[vdW-DF3-opt2] In5NP4(11-20) (space group R3m, No. 160), 8.1 Å slab: ionization energy = 5.4 eV
[HSE06+D3] P2S7 (space group P-1), Sb substituting for S (site 3 of 7), 1 in 28: lattice constant a = 6.237 Å, lattice constant b = 6.545 Å, lattice constant c = 11.58 Å, mean distance from the doped site to its 2 nearest neighbours = 2.489 Å, change in volume per atom = 1.734 %